SiSn (Fm-3m) by DFT-PBE (remark: doubtful: it includes the strain energy of another functional's geometry) -> energy relative to the Pmma structure -72.62 meV/atom